Calculated properties

GGA-PBE gives Sc3Y2N5 [C2/m] a unit cell dimension a of 10.99 Å, a cell length b of 3.305 Å and a unit-cell edge length c of 8.110 Å.

r²SCAN+rVV10 gives Fe_Co (site 1 of 2) in Co4RuSi10 [C2/m] (on 1 of 8 sublattice sites) an electronic density of states near the Fermi level (within about 0.4 eV) of 0.373 states/eV per atom.

GGA-PBE predicts that Cr4CdZnS8 [F-43m] has a volume of 18.8 Å^3/atom.

r²SCAN predicts that Ga substituting for Sn in SnSiO4 [Cmmm] (1 in 4) has a unit cell dimension a of 6.225 Å, a cell length b of 6.420 Å, a unit-cell edge length c of 2.906 Å, a ⟨d⟩ from the doped site to its 6 NNs of 1.978 Å and a volumetric strain based on volume per atom of -2.042 %.

MACE-MPA-0 (machine-learned potential) gives Ta_Ti in Ti2ZrHfSi8 [Cm] (on 1 of 4 sublattice sites) a substitution energy E_sub of 0.64 eV.

GGA-PBEsol predicts that neutral V_Ge (site 1 of 2) in SnGe3O8 [Cmmm] (supercell of 24 atoms) has a total spin magnetic moment of the cell of 3.969 μB.

rev-vdW-DF2 gives a two-dimensional (2D) nanosheet of Pb3Si2C3 [P3m1] (2 layers thick) (remark: doubtful) an energy of cleavage of 0.63 J m-2.

PBE+D3(BJ) predicts that As substituting for S (site 2 of 4) in Al2SeS [P3m1] (1 in 12) (remark: doubtful) has a total spin magnetic moment of the cell of 1.003 μB.

r²SCAN gives Cs2SiCl2F4 [I4/mmm] a reciprocal of the direction-averaged inverse hole effective mass of 2.185 m_e.

PET-OMAD-S (machine-learned potential) gives a neutral H interstitial in WReO6 [P4/mmm] (32-atom cell, from the pure elements) a defect formation energy of 1.57 eV.

optB88-vdW gives a Pd2SrAs2(100) slab [I4/mmm] (6.5-Å-thick slab) an electronic density of states near the Fermi level (within about 0.2 eV) of 0.509 states/eV per atom.

GGA-PBEsol predicts that an AlTi3N4(11-20) slab [P3m1] (8.0-Å-thick slab) has an electronic density of states near the Fermi level (within about 0.2 eV) of 0.418 states/eV per atom.